Q: What does r2SCAN give for the (11-21) surface of Hf6NiTe2 [P-62m] (no spin)?
A: The specific surface energy is 1.60 J m-2.

Q: What does r2SCAN give for the (210) Cs2NaInF6 surface [Fm-3m]?
A: The specific surface energy is 0.45 J m-2.

Task: estimate the r2SCAN result for the (112) VCoP surface [Pnma].
Answer: specific surface energy 2.26 J m-2

Task: estimate the r2SCAN result for the (20-21) hexagonal Pd2Ge surface.
Answer: specific surface energy 1.34 J m-2

Task: estimate the r²SCAN+rVV10 result for the (001) K2SeS2 surface [Cmc21].
Answer: specific surface energy 0.30 J m-2

Q: What does r²SCAN+rVV10 give for the (0001) TbAl2Si2 surface [P-3m1]?
A: The specific surface energy is 1.04 J m-2.

Task: estimate the r²SCAN+rVV10 result for the (310) GaSb2Te surface [P4/mmm].
Answer: specific surface energy 0.46 J m-2

Q: What does r2SCAN give for the (001) surface of BaTi2Nb2O6 [P4/mmm]?
A: The specific surface energy is 1.22 J m-2.